First-principles data

r2SCAN run on a-InGaZnO4 (cooling rate 3 K/ps), O atom (bonded to 1 In, 1 Ga and 1 Zn; 3.47 Å from the defect) at interstitial H (charge -1; as a hydroxyl; nearest metals Ga at 2.4 Å, Ga at 2.5 Å, Zn at 2.5 Å, Ga at 2.6 Å and In at 2.7 Å) (remark: not checked against measurements; a learned potential made the glass; metals trap two of the electrons, and in HSE06 such forms are almost never as stable as charge +1; includes a lasting rearrangement of the glass; without the cell's charged background, about 0.2 eV higher per unit of positive charge; with the core hole its sign may differ) finished: initial-state ΔBE(O 1s) vs. the O mean in the defect-free film = -0.21 eV, initial-state O 1s core-level shift (CLS) from the same atom's binding energy in the pristine structure = 0.05 eV
binary-encounter-Bethe (BEB) theory on Hartree-Fock orbitals with an ωB97M-V threshold run on gaseous TiF2(NH3), name: amminedifluorotitanium (remark: not checked against measurements; Hartree-Fock's electronic state may differ from DFT's) finished: total electron impact ionisation cross-section at 8 eV = 0.128 Å², total electron impact ionisation cross-section at 10 eV = 0.320 Å², total electron impact ionisation cross-section at 12 eV = 0.540 Å², total electron impact ionisation cross-section at 15 eV = 0.822 Å², total electron impact ionisation cross-section at 20 eV = 2.12 Å², total electron impact ionisation cross-section at 30 eV = 4.53 Å²
PBEsol ΔSCF on r2SCAN+rVV10 geometries run on TiN(111) with a complete O monolayer at the would-be N positions and 1/3 ML of H bound to O, C atom (in C4H8O; bonded to 3 H and C) of reacted butanal (turned into C4H9O2 (with OH from the slab, on Ti)), coverage 1.08 per nm² (remark: not checked against measurements; an idealized termination; other products may be lower; the hole is probably overscreened in this small cell) finished: core-level C 1s binding-energy shift (relative to C bonded to 3 H and C in gaseous butanal, after adding the adsorbate-free surface's work function) = -1.78 eV
B3LYP-D4/C-PCM run on first transition state in the aqueous cleavage of the Ti-N bond of Ti(OH)3-NHTi(OH)3 (a cluster model of the oxidised surface of a nitride of Ti) by NH3, 3 further explicit waters, etchant at 1 mol/L, a path on which the metal first binds the new group; at this point: Ti-N forms finished: Ti–N_LG distance (LG: leaving group) = 2.050 Å, magnitude of the unstable-mode frequency = 166 1/cm, length of the forming Ti–N bond = 3.069 Å, forming bond–leaving group bond angle = 78 deg
RPBE//r2SCAN+rVV10 run on (001)-(2×1) surface of Si, clean away from the reaction site, reaction GaCl2* → GaCl* + Cl* (decomposition of an adsorbed fragment; the group's Cl moves to a surface Si atom that is three or more bonds from its site, and its Ga atom bonds to a surface Si atom that is two bonds from its site) at the two atoms of one dimer (Si-GaCl2 and Si-Cl), 2.36 nm² cell (remark: not checked against measurements; a state with two lone dangling bonds may have a lower, spin-polarized form; the reference surface isn't in its lowest form) finished: reaction energy = -0.53 eV
harmonic transition-state theory on rev-vdW-DF2 run on elementary step CH3NH2* → CH3NH* + H* at the Al/Ni-terminated (110) surface of NiAl (remark: this method missed its lab check on barriers) finished: log10 of the forward rate coefficient in s⁻¹ at 200 °C = 3.5, log10 of the forward rate coefficient in s⁻¹ at 300 °C = 5.2, log10 of the forward rate coefficient in s⁻¹ at 400 °C = 6.4, base-10 logarithm of the per-site reverse rate constant in s⁻¹ at 300 °C and unit coverages = 6.4, log10 of the reactive uptake coefficient per gas-surface collision at T = 300 °C = -2.5
r2SCAN-D4/SMD//B3LYP-D4 run on the aqueous oxidation of the Ge-H bond of Ge(GeH3)2(SiH3)-H (a cluster model of SiGe) by H2O2, 3 further explicit waters, etchant at 1 mol/L, one-step oxidation (remark: this method missed its lab check) finished: G_rel of the reactant complex (RC) at 25 °C, with the infinitely separated reactants set to zero = 26.6 kJ/mol, free energy barrier from the separated reactants at 25 °C for forming Ge–O and H–O bonds and breaking Ge–H and O–O bonds with transfer of 4 H = 82.9 kJ/mol, G(product complex) − G(separated reactants) at 25 °C = -329.9 kJ/mol
HSE06 run on V_N near the Si3N4/Al0.25Ga0.75N interface on the polar faces of Al0.25Ga0.75N, 3.3 Å into the Al0.25Ga0.75N from interface 2, the N face, (000-1), of Al0.25Ga0.75N against Si3N4, at a site bonded to 1 Al + 3 Ga (remark: one site in one model; not converged with the cell's size; this method missed its lab check) finished: effective correlation energy U_eff at charge state +2 = -0.25 eV
DD-RSH-CAM run on Ge, substitutional Te impurity (remark: an unsure finite-size correction; a charge may not be stable; this method missed its lab check on levels) finished: zero-phonon energy for hole capture at a centre of charge +1 = 0.45 eV, Franck–Condon shift for hole capture at charge +1 = 0.12 eV, mean energy of the phonons coupled to hole capture by a centre of charge +1 = 25 meV, lower bound on the Huang–Rhys factor S for hole capture in charge state +1 = 4.9, classical barrier for nonradiative hole capture in charge state +1 = 0.22 eV, free-to-bound emission peak (radiative hole capture, initial q = +1) = 0.33 eV
HSE06 ΔSCF on r2SCAN+rVV10 geometries run on hydroxylated wurtzite ZnO(0001), with 5.6 bridging OH per nm², Ga atom (in C4H10Ga; bonded to 2 C, and to 2 O of the surface) of the adsorbed product of the step O-H* + GaEt3 → O-GaEt2* + C2H6, coverage 0.92 per nm² (remark: its lab check passed, but had no case like this; the slab has an unscreened polarization field; the slab's own field lowers the top's lines by roughly 0.2 eV against the substrate's; its calibration, in a metal, may not carry over; the product may have lower forms) finished: Ga 2p3/2 binding energy (referenced to the vacuum level of the adsorbate-free surface, calibrated to one measured line) = 1119.62 eV
LDA run on Si:Hf0.5Zr0.5O2 in the antipolar Pbca phase, 6.25 cation% Si, clamped to the polar phase's (001) plane at -2% biaxial strain, in its own lowest orientation, one quasi-random Hf15Zr15Si2O64 cell (remark: not checked against measurements) finished: energy difference from the polar Pca2_1 film, E − E_film(Pca2_1) = -6.6 meV per formula unit
r2SCAN-D4//ωB97X-D3(BJ) run on gaseous MoHCp(CO)2 finished: singlet–triplet energy difference (triplet minus singlet) = 17.5 kJ/mol
harmonic transition-state theory on r2SCAN+rVV10//rev-vdW-DF2 run on the reaction BH2N(C(CH3)(NCH(CH3)2))(CH(CH3)2)* → iPr-amd* + BH2* on Co(0001), iPr-amd: N,N'-diisopropylacetamidinate (remark: the same calculation in rev-vdW-DF2 missed its lab check on barriers) finished: log10 of the forward rate coefficient in s⁻¹ at 200 °C = 2.4, log10 of the forward rate coefficient in s⁻¹ at 300 °C = 4.3, log10 of the forward rate coefficient in s⁻¹ at 400 °C = 5.7, base-10 logarithm of the per-site reverse rate constant in s⁻¹ at 300 °C and unit coverages = 9.9, log10 of the reactive uptake coefficient per gas-surface collision at T = 300 °C = 0.0
PBE0-D3(BJ)/SMD//B3LYP-D4 run on cleavage of the Si-Cl bond in SiH3-Cl by aqueous F⁻, 3 further explicit waters, etchant at 1 mol/L, associative path (remark: this method missed its lab check; no saddle was found, so a constrained structure stands in for it) finished: free energy of the second transition state (Si–Cl bond breaking) relative to the isolated reactants at 25 °C = -6.4 kJ/mol
RPBE//rev-vdW-DF2 run on conversion of adsorbed RuCl4 and adsorbed hydrogen into adsorbed RuCl3 and adsorbed HCl on Ru(0001) (remark: probably too high; only an estimate, as no saddle converged; the top lies below the separated reactants or products) finished: energy barrier measured from the isolated adsorbed reactants = 1.60 eV
ωB97M-V//r2SCAN+rVV10 run on bare monoclinic HfO2(-111), reaction SiMe2(NMe2)2 → SiMe2(NMe2)* + NMe2* (dissociative adsorption), 1.31 nm² cell (remark: not checked against measurements) finished: adsorption energy of the reactant before it reacts (negative values mean binding) = -2.17 eV, product energy referenced to the separated reactants = -2.20 eV, reaction energy at the most stable site found, from separated reactants to product = -2.70 eV
PBE0-D3(BJ)/SMD//B3LYP-D4 run on aqueous cleavage of the B-N bond of B(OH)2-NHB(NH2)2 (a cluster model of boron nitride) by water (helped by H3PO4), 3 further explicit waters, etchant at 1 mol/L, an alternative to the lowest path found, associative path (remark: this method missed its lab check) finished: ΔG‡(25 °C, largest rise from reactants or any earlier minimum) = 48.7 kJ/mol
rev-vdW-DF2 run on CH2NH* → CH2N* + H* on Si-terminated TiSi(210) (b < c < a) finished: transition-state N–H bond length for the bond being broken = 1.45 Å, magnitude of the TS imaginary frequency with the slab atoms held fixed = 1243 1/cm, total net Bader charge of the adsorbed species in the TS geometry = -1.39 e, change in forward activation energy on including zero-point energy = -0.18 eV
ωB97M(2)//PBE0-D3(BJ) run on gas-phase reaction Pd(PF3)2 → Pd(PF3) + PF3 (remark: not checked against measurements) finished: BDE at 298 K = 126.4 kJ/mol
r2SCAN-D4/SMD//B3LYP-D4 run on aqueous Si-Ge scission with HF2⁻ as the etching species (SiH(SiH3)2-GeH3 cluster for SiGe), 3 further explicit waters, etchant at 1 mol/L, associative path (remark: this method missed its lab check) finished: G_rel of the reactant complex (RC) at 25 °C, with the infinitely separated reactants set to zero = 30.2 kJ/mol, G_rel of the 1st TS (forming Si–F bond, 25 °C, zero at separated reactants) = 62.5 kJ/mol, G(adduct intermediate) − G(separated reactants) at 25 °C = 59.0 kJ/mol, Gibbs free energy of TS2 (Si–Ge bond cleavage with 2 H transfers) relative to the separated reactants at 25 °C = 104.4 kJ/mol, G(product complex) − G(separated reactants) at 25 °C = -19.2 kJ/mol
LAK on r2SCAN geometries run on amorphous indium gallium zinc oxide with an atomic ratio of In:Ga:Zn = 1:4:1, In atom (neighbours O at 2.11, 2.11, 2.13, 2.21 and 2.28 Å; nearest metal Ga at 3.08 Å; 5.36 Å from the defect) at an O vacancy (charge +1; the missing O was bonded to 3 Ga; nearest metals Ga at 1.8 Å, Ga at 2.4 Å, Ga at 2.8 Å, Ga at 2.9 Å and Ga at 3.1 Å) (remark: not checked against measurements; a learned potential made the glass; the isotropic part lacks core polarization; this form is never the stable one in HSE06) finished: ¹¹⁵In isotropic hyperfine coupling constant = 34.4 MHz, ¹¹⁵In hyperfine coupling tensor principal component (smallest in magnitude) = 32.5 MHz, intermediate-magnitude principal value of the ¹¹⁵In hyperfine tensor = 32.7 MHz, strongest principal hyperfine coupling to the indium-115 nucleus = 38.2 MHz
r2SCAN+rVV10//rev-vdW-DF2 run on RuH(PF3)4 adsorbed on Ru/Si-terminated CsCl-type RuSi(110) (remark: the same calculation in rev-vdW-DF2 missed its lab check; some starts fell apart, so it may be short-lived) finished: formation energy referenced to solid Ru and gas-phase HF, PH3 and H2 = -9.81 eV
scalar-relativistic ωB97M-V run on two-atom system of uncharged Ga and Cd in free space, lowest electronic state found, head-on collision, by centre-of-mass energy (remark: not checked against measurements) finished: internuclear separation at closest approach for E = 1000 eV = 0.630 Å, internuclear separation at closest approach for E = 3000 eV = 0.4552 Å
r2SCAN run on In-doped 3C-SiC (F-43m, 7.6×10²⁰ cm⁻³, 1.56% of C sites substituted), periodic array of neutral dopants, at the undoped r2SCAN lattice, no spin-orbit coupling (remark: not checked against measurements) finished: calculated mean energy of the majority-spin In p level in the gap (above the valence band edge) = 1.35 eV, calculated bottom of the majority-spin In p level in the gap (above the valence band edge) = 0.98 eV, calculated top of the majority-spin In p level in the gap (above the valence band edge) = 1.63 eV, electron occupancy of the spin-up (majority) In p level in the gap = 100 %, share on In of the majority-spin In p level in the gap = 31 %
B2GP-PLYP-D3(BJ)//ωB97X-D3(BJ) run on gas-phase dissociative electron attachment e⁻ + GeCl(OEt) → GeCl⁻ + OEt (remark: not checked against measurements; a structure keeps a stray imaginary mode) finished: thermodynamic threshold (T = 0 K) = 2.76 eV
B2GP-PLYP-D3(BJ)//ωB97X-D3(BJ) run on electron-induced loss of a singly charged fluorine cation from gas-phase MoFCl leaving neutral MoCl and 2 free electrons (remark: not checked against measurements) finished: thermodynamic threshold (T = 0 K) = 22.47 eV
RPBE//rev-vdW-DF2 run on splitting of surface-bound SiH2OCH(CH2N(CH3)2)(CH3) into surface-bound SiHOCH(CH2N(CH3)2)(CH3) and one H adatom on the NiSi2(111) slab terminated by silicon finished: barrier height from the adsorbed reactant to the transition state = 0.87 eV
RPA@PBEsol//r2SCAN+rVV10 run on HF adsorbed on bare α-quartz SiO2(0001), closed by siloxane bridges, coverage 0.70 per nm², intact (remark: not checked against measurements) finished: energy of adsorption, negative when adsorption is favorable = -0.16 eV
HSE06-D3(BJ)//r2SCAN+rVV10 run on amorphous Si3N4 with 4.3 NH2 and 4.3 NH per 100 Å² of surface, reaction [C5H7O2]* + HfCp(OMe)3 → OMe* + [C5H7O2]Hf(C5H5)(OMe)2 (HfCp(OMe)3 = (cyclopentadienyl)trimethoxohafnium) at a full inhibitor layer of acetylacetone (enol) (bound by Hacac + NH2* → C5H7O2* + NH3; 3.4 per nm²), less one molecule per cell,, 1.16 nm² cell (remark: not checked against measurements; an unconfirmed saddle; its edge-sharing tetrahedra may be unusually reactive; one patch of a glass that a learned potential made; the slab has a lower form) finished: energy of the transition state with respect to the separated reactants = 2.12 eV, transition-state energy relative to the adsorbed state = 2.83 eV
r2SCAN run on S substituting for Ir at the metastable form of the coincidence interface of IrAl(110) with O-terminated α-quartz SiO2(0001), substituting for Ir 0.4 Å from the interface plane, one solute atom per 1.27 nm², matched at 10:6 surface cells, rotated by 0°, SiO2 strained by 1.4% and -0.6% (remark: not checked against measurements; an idealized interface, with no sites tried inside the SiO2; the partner has distorted; the clean interface may be only metastable; the host has moments that may be an artifact; the solute relaxes over 1 Å off that site) finished: E_seg relative to a substitutional site in bulk IrAl (negative if bound) = -4.42 eV
r2SCAN run on F on O's site in amorphous In-Ga-Zn oxide (In:Ga:Zn = 2:1:2), at an O site originally bonded to Ga at 1.80 Å, Zn at 1.96 Å, In at 2.10 Å, Fermi level at the conduction band minimum, against ½F2 and ½O2 (remark: a learned potential made the glass; not checked against measurements; one site in one model; in a larger cell the conduction band may take its electrons) finished: formation energy at charge -1 = 1.21 eV
harmonic transition-state theory on optB88-vdW//rev-vdW-DF2 run on the reaction CH2CHCHC* → CHCHCHC* + H* on Si-terminated CoSi2(111) (remark: the same calculation in rev-vdW-DF2 missed its lab check on barriers) finished: log10 of the forward rate coefficient in s⁻¹ at 200 °C = 7.6, log10 of the forward rate coefficient in s⁻¹ at 300 °C = 8.5, log10 of the forward rate coefficient in s⁻¹ at 400 °C = 9.2, base-10 logarithm of the per-site reverse rate constant in s⁻¹ at 300 °C and unit coverages = 7.5